First-principles data

compound & symmetry & theory & result \\
\hline
MoWTe$_{2}$Se$_{2}$ & P$\bar{3}$m1, #164 & HSE06 & calculated smallest direct gap 1.03 eV; calculated SOC-corrected band gap 0.88 eV; calculated lowest direct bandgap including spin-orbit interaction 0.88 eV \\
WScAcO$_{6}$ & P$\bar{3}$1c, #163 & r2SCAN & calculated smallest direct gap 3.79 eV; calculated SOC-corrected band gap 3.64 eV \\
ZnSe2O5 & Pbcn & HSE06 & calculated smallest direct gap 4.41 eV; calculated SOC-corrected band gap 4.41 eV \\
Na2BeGeO4 & P21/c & HSE06 & calculated smallest direct gap 5.76 eV; calculated SOC-corrected band gap 5.74 eV \\